Boltzmann equation in the hybrid HSE06, with Pt's mass set to 106.4 gives CuPtO2 [Pmna] (temperature: 300, mass of: Pt, mass: 106.4) (remark: without scattering by spins) a HSE06 phonon thermal conductivity in the b direction at 300 K from Boltzmann transport theory with one element's mass artificially altered of 61.81 W/(m K) and a c-axis κL at 300 K (HSE06, phonon BTE, one element's mass modified) of 69.42 W/(m K).